Computed values

Ni3Ti5(110) [P4/mmm], 10.5 Å thick; r2SCAN+rVV10; vacuum work function 4.0 eV
Sn2Ge5C [Pm], neutral tin interstitial (Sn_i), 32 atoms/cell; r2SCAN; DOS near E_F (about ±0.4 eV) 0.195 states/eV per atom
Zn2Mg3Sr4 [C2/m]; r2SCAN+rVV10; V/N 33 A^3/atom
Sc5SnBi4 [I4/m], (100) surface, 9.4 Å film; LDA; DOS near E_F (about ±0.2 eV) 0.506 states/eV per atom
YScPt2Ag2 [Pm]; HSE06; computed energy gap 0.0 eV
Zn2NI [Pnma]; HISS; computed direct gap E_g,dir 3.514 eV
InZn2Ba4(10-11) [R-3m], 9.8 Å thick; r2SCAN; average distance from each atom to its closest neighbor 3.221 Å; height difference between the highest and lowest nuclei in the film 8.348 Å; separation of the closest pair of atoms 2.457 Å
CrRu5Al4 [P4/mmm]; r2SCAN+rVV10 (remark: doubtful: it includes the strain energy of another functional's geometry); E_form -0.6 eV per atom
monoclinic NiCo2Se4 [C2/m], (001) surface, 5.3 Å film; TM; vacuum work function 4.9 eV
Ag2Au8Sc [C2/m]; PET-MAD-S 1.6 (machine-learned potential); bulk modulus B 107 GPa
GaZn3Ca2Ge4 [C222], cadmium on the zinc site (Cd_Zn) (4-fold site), 1 out of 9; r2SCAN; unit-cell parameter a 6.202 Å; lattice parameter b 6.164 Å; unit cell dimension c 10.43 Å; average distance from the impurity site to the 4 nearest atoms 2.723 Å; relative change in mean atomic volume 1.621 %
AuMgF5 [P-1], neutral gold vacancy defect (Vac_Au), 28 atoms/cell; PBEsol; mean outward relaxation of the nearest neighbours around the defect -0.011 Å; maximum host-atom displacement Δr_max 1.040 Å
VTe4 [P4/nbm], isolated sheet, number of layers: 1; HSE06+D3(BJ); DOS near E_F (about ±0.2 eV) 0.115 states/eV per atom; highest spin magnetic moment among all atomic sites 2.020 Bohr magnetons
potassium hexafluoronickelate(IV) [Fm-3m], (111) face, 14.0 Å thick; PET-OMAD-S (machine-learned potential); E_surf 0.1 J m⁻²
Pt6CaB2(10-11) [P6/mmm], 3.6 Å thick; r2SCAN; E_surf 1.7 J m⁻²
In5Ti4Sc [P4/mmm]; PBEsol (remark: without LO-TO splitting); maximum zone-center phonon frequency (no LO-TO splitting) 236 cm⁻¹